Simulation summary

Q: What does MACE-MPA-0 (machine-learned potential) give for Sn2Ge2SSe3 in R3m (+1.5% axial strain in the [11-20] direction) (remark: doubtful: it relaxed to a cell whose proportions differ from the given one's by over 8%; without LO-TO splitting)?
A: The ω_max(Γ) is 213 1/cm.

Q: What does r²SCAN+D3(BJ) give for fluorine in R-3m (remark: without LO-TO splitting)?
A: The ω_max(Γ) is 1036 1/cm.

Task: estimate the r2SCAN result for La2PdSi3 in Pmm2 (remark: without LO-TO splitting).
Answer: ω_max(Γ) 397 1/cm

Q: What does PBEsol give for c-Zr3N4 in I-43d (-1% biaxial strain in the (001) plane) (remark: without LO-TO splitting)?
A: The ω_max(Γ) is 662 1/cm.